{"compound": "hexagonal Al3PtRh2Zr3", "space_group": "P-62m", "method": "r2SCAN meta-GGA", "Fermi-level density of states g(E_F) in the presence of SOC [per eV per atom]": 0.48, "cohesion energy calculated with SO coupling [eV per atom]": 5.78}